Task: estimate the HSE06 result for an In-site vacancy next to a substitutional N impurity at the O site in InGaZnO4 [P2/m] (Ga and Zn ordered in rows, charge 0, spin 1, on the In site with 6 O at a mean 2.19 Å and the O site with 1 Ga and 3 In at a mean 2.15 Å, about C1 symmetry, nucleus: O with 1 N at 1.23 Å, part of the defect, 1.23 Å from the atom with the most spin).
Answer: smallest-magnitude principal value of the ¹⁷O hyperfine tensor 44.0 MHz, intermediate-magnitude principal value of the ¹⁷O hyperfine tensor -68.1 MHz, largest-magnitude principal value of the ¹⁷O hyperfine tensor -81.8 MHz and core-polarization contribution to the ¹⁷O isotropic hyperfine coupling constant 65.0 MHz

Task: estimate the HSE06 result for an O-site vacancy next to a substitutional Ti impurity at the Hf site in baddeleyite-type HfO2 (charge +1, spin 1/2, on the O site with 3 Hf at a mean 2.08 Å, about C1 symmetry, nucleus: Hf with 7 O at 2.04 to 2.24 Å, 3.43 Å from the atom with the most spin) (remark: hardly checked against measurements for such a metal; the isotropic part lacks core polarization).
Answer: A_iso(¹⁷⁷Hf) 5.81 MHz and axial hyperfine constant b of hafnium-177 with A∥ = a + 2b 0.24 MHz

Q: What does B2GP-PLYP-D3(BJ)//ωB97X-D3(BJ) give for the MoO2 + Cl⁻ channel of DEA to gaseous MoO2Cl (remark: not checked against measurements)?
A: The Eth (thermochemical, 0 K) is 1.12 eV.

Q: What does HSE06 on r2SCAN geometries give for an O atom (bonded to 3 Ga; 2.92 Å from the defect) at an O vacancy holding two H (charge +2; as one H on metal and a hydroxyl; the missing O was bonded to 2 In and 1 Ga; nearest metals Ga at 1.8 Å, In at 2.2 Å, In at 2.4 Å, Ga at 3.4 Å and Zn at 3.5 Å) in amorphous phase of In-Ga-Zn-O with 3:1:2 cation stoichiometry (remark: such values missed their lab check; a learned potential made the glass)?
A: The C_Q(¹⁷O) is 6.35 MHz.

Task: estimate the r²SCAN result for an O atom (neighbours Zn at 1.97 Å (which has 4 O), Zn at 2.00 Å (4 O), Zn at 2.02 Å (5 O), In at 2.09 Å (4 O); 3.1 Å from the defect) at an O vacancy (charge +1; the missing O was bonded to 2 In and 2 Zn; nearest metals In at 2.0 Å, Zn at 2.1 Å, In at 2.2 Å, Zn at 2.9 Å and Zn at 3.5 Å) in indium zinc oxide (amorphous, 1 In per 2 Zn) (remark: not checked against measurements; a learned potential made the glass; it may ionize in a larger cell; this form is never the stable one in HSE06).
Answer: isotropic ¹⁷O hyperfine constant a_iso -40.1 MHz, smallest-magnitude principal value of the ¹⁷O hyperfine tensor -33.6 MHz, intermediate-magnitude principal value of the ¹⁷O hyperfine tensor -33.8 MHz and largest-magnitude principal value of the ¹⁷O hyperfine tensor -52.8 MHz

Q: What does rev-vdW-DF2 give for an adlayer of NO on Mo(321) (1.11 nm² cell) (remark: lies above a mixture of thinner and denser layers in rev-vdW-DF2)?
A: The work function Φ at 6.3 nm⁻² is 5.68 eV, the mean Bader partial charge summed over each adsorbate, at 6.3 adsorbates per square nanometer is -1.27 e, the work function Φ at 12.6 nm⁻² is 6.53 eV and the mean Bader partial charge summed over each adsorbate, at 12.6 adsorbates per square nanometer is -0.94 e.

Task: estimate the HSE06 on r2SCAN geometries result for an O atom (neighbours Ga at 1.81 Å (which has 4 O), Ga at 1.83 Å (4 O), In at 2.41 Å (5 O); 3.91 Å from the defect) at an O vacancy holding two H (charge 0; as two H on metals; the missing O was bonded to 2 In, 1 Ga and 1 Zn; nearest metals In at 1.8 Å, Ga at 2.1 Å, Zn at 2.4 Å, In at 2.4 Å and In at 3.4 Å) in amorphous phase of In-Ga-Zn-O with 2:3:1 cation stoichiometry (remark: such values missed their lab check; a learned potential made the glass).
Answer: C_Q(¹⁷O) 5.12 MHz and asymmetry parameter of the nuclear quadrupole interaction 0.65

Task: estimate the r2SCAN+rVV10 result for the reaction C5HF6O2* + H2 → Hhfac + H* at a full inhibitor layer of hexafluoroacetylacetone (enol) (bound by Hhfac → C5HO2F6* + ½ H2; 2.7 per nm²) on bare copper(111) (lateral cell area: 1.48 nm²) (remark: this method missed its lab check on layers' densities and losses).
Answer: ΔE, separated reactants → adsorbed products -0.22 eV, ΔE, separated reactants → separated products 0.77 eV, reaction energy from the separated reactants to the separated products, with the surface annealed 0.66 eV and reaction energy for desorption of the gaseous product 0.99 eV

Task: estimate the PBEsol on HSE06 geometries result for a substitutional F impurity at the O site in hafnon (HfSiO4) (charge 0, spin 1/2, about Cs symmetry, nucleus: Si with 4 O at 1.64 to 1.66 Å and 1 Si at 2.66 Å, 2.66 Å from the atom with the most spin) (remark: this charge is never the stable one; the isotropic part lacks core polarization).
Answer: isotropic hyperfine constant a(²⁹Si) -13.5 MHz and anisotropic ²⁹Si hyperfine constant b (A∥ = a + 2b) -7.16 MHz

Q: What does r2SCAN+rVV10 give for a substitutional Mo impurity at the As site in monoclinic As2Se3 (4e site, 3-fold Se coordination, ⟨d⟩ = 2.43 Å)?
A: The Bader charge of the Mo atom in charge state +2 is 1.26 e, the Bader charge of the Mo atom in charge state +1 is 1.19 e, the Bader charge of the Mo atom in charge state 0 is 1.12 e, the Bader charge of the Mo atom in charge state -1 is 1.15 e and the Bader charge of the Mo atom in charge state -2 is 0.97 e.

Q: What does ωB97X-D3(BJ) give for gaseous Ru(OAc)3⁺ (triplet, cation of: tris(acetato)ruthenium)?
A: The E_ZPE is 4.257 eV.

Q: What does CCSD(T)//ωB97X-D3(BJ) give for the gas-phase dissociative ionization e⁻ + NiOBr → NiO⁺ + Br + 2 e⁻ (remark: not checked against measurements)?
A: The Eth (thermochemical, 0 K) is 11.95 eV.

Task: estimate the r²SCAN result for an O atom (bonded to 2 Ga and 1 Zn; 3.04 Å from the defect) at interstitial H (charge -1; as a hydroxyl; nearest metals Ga at 2.4 Å, Zn at 2.6 Å, In at 2.9 Å, Zn at 3.0 Å and Zn at 3.0 Å) in amorphous In-Ga-Zn oxide (In:Ga:Zn = 1:3:2) (remark: such values missed their lab check; a learned potential made the glass; metals trap two of the electrons, and in HSE06 such forms are almost never as stable as charge +1; includes a lasting rearrangement of the glass).
Answer: C_Q(¹⁷O) 4.20 MHz and asymmetry parameter of the nuclear quadrupole interaction 0.18

Task: estimate the r2SCAN+rVV10 result for polar orthorhombic ZrO2 (space group 29) with a cation-site Ce fraction of 6.25% (on a (111) polar-phase template at -3% epitaxial strain, in its own energetically favored orientation, one Zr30Ce2O64 quasirandom configuration) (remark: not checked against measurements).
Answer: shortest pseudocubic lattice parameter 5.050 Å, middle pseudocubic lattice parameter 5.068 Å and max(apc, bpc, cpc) 5.214 Å

Task: estimate the transition-state theory on rev-vdW-DF2//r2SCAN+rVV10 result for the reaction Ru(PhEt)(Et-chd) → Ru(PhEt)* + Et-chd (Ru(PhEt)(Et-chd) = (1-ethyl-1,4-cyclohexadiene)(ethylbenzene)ruthenium) at a full inhibitor layer of butylphosphonic acid (bound by BuPO3H2 + OH* → PC4H10O3* + H2O; 3.4 per nm²) on non-crystalline SiO2 with 4.1 surface OH groups per square nanometer (supercell area 1.45 nm², p_gas = 10 Pa) (remark: not checked against measurements; a spectator ligand has slipped on or left its metal; from a constrained structure, not a true saddle; one patch of a glass that a learned potential made; the constraint may raise the top; the slab has a lower form; the true top may be higher; with estimated vibrations).
Answer: base-10 logarithm of the per-site net rate in s⁻¹ at 150 °C, assuming no competing reactions -48.1, base-10 logarithm of the per-site net rate in s⁻¹ at 250 °C, assuming no competing reactions -39.3 and base-10 logarithm of the per-site net rate in s⁻¹ at 350 °C, assuming no competing reactions -33.3

Q: What does r²SCAN give for the bound Cl–vacancy pair, with the vacancy on the Ta site, in TaC [Fm-3m] (Cl adjacent to 5 Ta and 9 C, with off-site displacement of host C) (remark: rough, from a coarse k-mesh)?
A: The V_rel is 6.3 Å³.

Task: estimate the LDA result for a bilayer of PtSSe (S-Pt-Se from the bottom) on H-MoTe2 in AbA CbA stacking (sites lettered from the bottom, anions in capitals, strained to a common lattice) (remark: not checked against measurements).
Answer: valence band edge referenced to the upper vacuum level -4.742 eV and CBM energy referenced to the top-surface vacuum level -4.349 eV

Q: What does rev-vdW-DF2 give for cyclo[C(CH3)(SiH)CHCHCHCH] adsorbed on Sc/Si-terminated ScSi(010) (axes c < a < b) (remark: the program warned about an electronic state)?
A: The adsorbate net charge from Bader charge analysis is -0.95 e, the adsorption-induced work function change at a coverage of one adsorbate per 1.16 nm² is 0.15 eV and the highest harmonic vibrational frequency of the adsorbate is 3099 cm-1.

Task: estimate the rev-vdW-DF2 result for CH on the (111) surface of rhodium precovered with 2.0 CN species per nm² (simulation cell of 1.01 nm² in the surface plane).
Answer: shortest adsorbate-to-substrate C–Rh bond distance 1.96 Å and C–H bond length in the adsorbate 1.10 Å

Task: estimate the r2SCAN+rVV10//rev-vdW-DF2 result for Cl loss from adsorbed MoO2(NH)Cl2 to give MoO2(NH)Cl* and Cl* on β-Mo2N(001) with Mo/N termination (remark: this method puts whole depositions too far uphill; the program warned about an electronic state).
Answer: reaction energy with each species adsorbed separately -1.31 eV

Task: estimate the r2SCAN-D4//ωB97X-D3(BJ) result for gaseous TaCl5(PH3) (name: pentachloro(phosphine)tantalum) (remark: not checked against measurements; DFT may falsely share the charge between the ion's pieces).
Answer: adiabatic ionization energy (cation is a weakly bound complex of fragments) 9.14 eV

Task: estimate the optB88-vdW//rev-vdW-DF2 result for CH3CH2OH_ads on iridium (111) (remark: the same calculation in rev-vdW-DF2 missed its lab check on binding energies).
Answer: ΔG of adsorption at 200 °C and a pressure of 10 Pa, harmonic adsorbate model 0.41 eV, ΔG of adsorption at 300 °C and a pressure of 10 Pa, harmonic adsorbate model 0.65 eV and ΔG of adsorption at 400 °C and a pressure of 10 Pa, harmonic adsorbate model 0.89 eV

Task: estimate the r²SCAN result for an isolated [100] wire in vacuum, 0.87 nm in diameter, of Ag [Fm-3m] (14 atoms per period).
Answer: average bond length change upon relaxation from the ideal cut -1.6 % and largest center-to-center distance between atoms across the nanowire 7.1 Å

Task: estimate the CCSD(T)//ωB97X-D3(BJ) result for the gas-phase DEA channel Si3H8 + e⁻ → Si2H5 + SiH3⁻ (remark: not checked against measurements).
Answer: Eth (thermochemical, 0 K) 1.82 eV

Q: What does r2SCAN+rVV10 give for a rearranged form of fluorinated rutile TiO2(110), with terminal F and bridging F, after adsorbing 3.5 HF per nm² (1.15 nm² cell) (remark: a rebuilt layer, which a real surface needn't reach; sensitive to the slab's thickness)?
A: The E_HOMO of the slab's top half (vs. vacuum level) is -8.62 eV and the LUMO level of the upper half of the slab relative to vacuum is -5.54 eV.

Task: estimate the RPBE//rev-vdW-DF2 result for CH3CH(CH2)CH3 ligand loss from Al(CH3CH(CH2)CH3)(Me-amd)* to give Al(Me-amd)* and CH3CH(CH2)CH3* on the Al/Ir termination of IrAl(110) (Me-amd: N,N'-dimethylacetamidinate) (remark: this method puts whole depositions too far uphill).
Answer: reaction energy with each species adsorbed separately -0.62 eV

Task: estimate the ωB97M-V//ωB97X-D3(BJ) result for gaseous RuH(CO)⁺ (cation of: carbonylhydridoruthenium).
Answer: ground state multiplicity M 3

Q: What does RPBE give for the Σ43 (556)[1-10] symmetric tilt grain boundary in bcc Ta (remark: the same calculation in r2SCAN missed its lab check; a lower structure may exist; may depend on the cell's size)?
A: The grain-boundary energy, γGB is 1.252 J m⁻².

Q: What does HSE06 on r2SCAN geometries (VASP) give for substitutional Sb on the Si site at the (111) intrinsic stacking fault in SiC [F-43m] (q = +1, with respect to the same defect in the bulk on the polar fault's low-energy side) (remark: not checked against measurements; uncertain by about 0.01 eV from the potential step across the fault)?
A: The E_seg (hexagonal stacking, 0.3 Å from the fault midplane toward the cation face) is 0.103 eV, the relative energy of the site in a hexagonally stacked layer 2.2 Å from the fault centre towards the anion-terminated face is 0.207 eV and the segregation energy in a cubic-stacked layer 2.8 Å from the fault centre towards the cation face is 0.024 eV.

Q: What does r2SCAN+rVV10 give for dicobalt hexacarbonyl tert-butylacetylene adsorbed on β-Si3N4(0001) with 6.0 NH2 and 6.0 NH per nm² (coverage 0.67 per nm², intact)?
A: The energy cost of deforming the surface to its adsorbed geometry is 0.03 eV, the distortion energy of the adsorbate, E_dist,ads is 0.01 eV, the interaction energy between the deformed adsorbate and the deformed surface is -0.92 eV and the non-local van der Waals contribution to the adsorption energy is -0.60 eV.

Q: What does ωB97X-D3(BJ) give for the reactant complex of the gas-phase reaction MoO2Br2 + HOSiH2OSiH2OH → MoO(OSiH2OSiH2OH)(OH)Br2 (singlet; second reactant: a molecular model of a pair of neighbouring silanols; surface modeled: silica)?
A: The distance between the H and O atoms whose bond is broken in the reaction is 0.97 Å, the Mayer bond order for the hydrogen–oxygen bond that undergoes cleavage in the reaction is 0.93, the molybdenum–oxygen distance for the bond that the reaction forms is 4.19 Å, the MBO of the Mo–O bond that forms in the reaction is 0.00, the hydrogen–oxygen distance for the bond that the reaction forms is 2.06 Å and the MBO of the H–O bond that forms in the reaction is 0.03.

Task: estimate the HSE06 (partly with r2SCAN force constants) + T-matrix and Boltzmann transport result for a substitutional Hf impurity at the Ga site in corundum-type Ga2O3 (+1 charge state, 1 × 10²⁰ defects per cm³, excluding scattering by free carriers, isotropic average) (remark: the same calculation in r2SCAN missed its lab check on dopants that give free carriers; the defect's scattering is probably a little low).
Answer: relative decrease in lattice thermal conductivity κL at 300 K 14 % and additional thermal resistivity at 300 K 11 m K/kW